Calculated properties

* Sr3SiO in Imma: OFR2 hole mass (harmonic mean over directions) 0.129 m_e
* CaSn3O4 in P-62c, no. 190: PBEsol+D3(BJ) hole mass (harmonic mean over directions) 1.822 m_e
* CsKPdC2 in P3m1, no. 156: HSE06 (remark: doubtful) hole mass (harmonic mean over directions) 0.701 m_e
* LiCuGa2Se4 in I-4: LDA hole mass (harmonic mean over directions) 0.327 m_e